{"compound": "C10H12O8", "space_group": "P-1", "system": "at 1.5 GPa", "method": "HSE06+D3(BJ)", "calculated minimum vertical band gap [eV]": 4.586}
{"compound": "MnMgRb₂F₆", "space_group": "P4/mmm", "system": "+1.5% biaxial strain in the (001) plane, other dimensions held", "method": "PBEsol+U", "remark": "not the ground state", "calculated bandgap energy [eV]": 3.54}
{"compound": "CoPt2Ni", "space_group": "P4/mmm", "method": "DFT-r2SCAN", "density of states within about 0.2 eV of the Fermi energy [states/eV per atom]": 0.977, "average Fermi velocity [10⁵ m/s]": 3.895, "spin polarization near EF [%]": -66.89, "max. atomic spin moment ms [μ_B]": 2.175}
{"compound": "Mg3GeO", "space_group": "Pm-3m", "method": "DFT-r2SCAN", "formation energy from the elements [eV per atom]": -1.20}